Calculated properties

Q: What does r2SCAN+rVV10 give for the band of the bend of OH bonded to Si (mixed with the Si-O stretch of O bonded to Mo and Si; 2 modes per cell) at the reacting site before the step O-Mo(NMe2)3* → O-MoH(NMe2)2* + MeN=CH2 (earlier: Mo(NMe2)4 binds at O-H and loses NMe2 as HNMe2) on OH-terminated α-cristobalite SiO₂(101) with 4.9 single Si-OH groups per nm² (cell area 1.6 nm²) (remark: such values missed their lab check in r2SCAN+rVV10)?
A: The ω_harm (lowest mode of the band) is 1025 1/cm, the ν̃_harm of the band's highest-wavenumber component is 1039 1/cm, the harmonic IR band position for out-of-plane polarization is 1036 1/cm and the ω_harm (E ∥ surface) is 1031 1/cm.